DFT results

We ran PET-OMat-S (machine-learned potential) on the V_C^0 defect (next to 6 Zr) in Hf2Zr3C2N3 [Cm] (30-atom cell, from the pure elements) and found that its E_f is 1.6 eV.
When Al substituting for Ti in TiSn3S2Se6 [P3m1] (1 in 4) is calculated with LDA (remark: doubtful: it includes the strain energy of another functional's geometry), the substitution energy is 1.5 eV.
We ran PBEsol on a neutral O interstitial in Ba2PdCuP2 [P-6m2] (24-atom cell) and found that its near-Fermi-level density of states (DOS, window half-width ≈ 0.4 eV) is 0.274 states/eV per atom.
When Ru substituting for Rh (next to 12 Rh) in Rh3Pd [P4/mmm] (1 in 24) is calculated with PBEsol, the substitution energy is -0.1 eV.
We ran r2SCAN on W2SiN [P2] and found that its lattice parameter a is 2.773 Å, its unit-cell edge length b is 6.178 Å, its c is 2.999 Å, its mass density is 13.25 g/cc, its mean nearest-neighbour distance is 2.268 Å and its average distance d_avg from N to the 6 nearest atoms is 2.171 Å.
We ran HSE06 on the Cr_Zr^0 defect (site 3 of 3) in Zr6CrN7 [R-3m] (42-atom cell) (remark: doubtful) and found that its net spin magnetisation per cell is 9.682 Bohr magnetons.
When the Bi_Sc^0 defect (site 3 of 3) in Sc4BiSe3 [Pmmm] (32-atom cell) is calculated with optPBE-vdW, the near-Fermi-level density of states (DOS, window half-width ≈ 0.4 eV) is 0.611 states/eV per atom.
When the Si_Cu defect in Cu3AsS4 [P-43m] (1 in 12) is calculated with HSE06 (remark: doubtful: the result may owe much to the strain of another method's geometry), the near-Fermi-level density of states (DOS, window half-width ≈ 0.4 eV) is 0.213 states/eV per atom.
When a (110) slab of Fr4HfTe4 [I-42m] (5.5 Å film) is calculated with HSE06, the computed direct band gap is 2.348 eV.
When TaCrP [P-62m] is calculated with r2SCAN, the computed electronic band gap is 0.0 eV.
When a neutral Al vacancy in RuRhAlSi [F-43m] (32-atom cell) is calculated with vdW-DF-cx, the near-Fermi-level density of states (DOS, window half-width ≈ 0.4 eV) is 0.176 states/eV per atom.
When ordered Rb2AlIn0.5Ga1.5 [Cm] is calculated with PBEsol, the ΔEf is -0.1 eV per atom.
We ran r²SCAN+D3(BJ) on a two-dimensional crystal of TaOI2 [C2/m] (1 layer) and found that its valence band maximum below the vacuum level is 5.3 eV.
When ordered SnS0.2Te0.8 [C2/m] is calculated with HSE06, the computed HOMO-LUMO energy gap ΔEHL is 0.080 eV.
We ran HSE06+D3(BJ) on the Br_Se defect (site 7 of 7) in Pt3ZrTeSe7 [P3m1] (1 in 21) and found that its near-Fermi-level density of states (DOS, window half-width ≈ 0.4 eV) is 0.229 states/eV per atom.
We ran MACE-MPA-0 (machine-learned potential) on a (101) slab of SrRu2Ge2 [I4/mmm] (11.9 Å film) and found that its surface energy σ is 1.4 J/m^2.